wurtzite boron nitride, neutral hydrogen at an interstitial site (Hᵢ), 36-atom cell | DFT-PBEsol | largest displacement magnitude among host-lattice atoms: 0.400 angstrom
Ti₅C₂N₃ [R3̄m, rhombohedral], neutral oxygen at an interstitial site (Oᵢ), 40-atom cell | DFT-PBEsol | largest displacement magnitude among host-lattice atoms: 0.211 angstrom
Ga₂Al₂GeO₈ [C2/m, monoclinic], neutral interstitial germanium (Geᵢ), 26-atom cell | DFT-r2SCAN | largest displacement magnitude among host-lattice atoms: 1.868 angstrom
anatase (titanium(IV) oxide), neutral hydrogen at an interstitial site (Hᵢ), 30-atom cell | DFT-PBEsol | largest displacement magnitude among host-lattice atoms: 0.311 angstrom